clean (0001) facet of Ru, reaction [C2H3O2]* + Ru(chd)(CO)3 → [C2H3O2]Ru(chd)(CO)2* + CO (Ru(chd)(CO)3 = tricarbonyl(1,3-cyclohexadiene)ruthenium) at a full inhibitor layer of acetic acid (bound by AcOH → C2H3O2* + ½ H2; 7.6 per nm²), less one molecule per cell,, cell footprint 1.57 nm², gas pressure set to 10 Pa by transition-state theory on rev-vdW-DF2//r²SCAN+rVV10 (remark: not checked against measurements; from a constrained structure, not a true saddle; with estimated vibrations) => log10 of the site-normalized net reaction rate in s⁻¹ at 150 °C, with competing channels neglected -27.2, log10 of the site-normalized net reaction rate in s⁻¹ at 250 °C, with competing channels neglected -22.8, log10 of the site-normalized net reaction rate in s⁻¹ at 350 °C, with competing channels neglected -19.7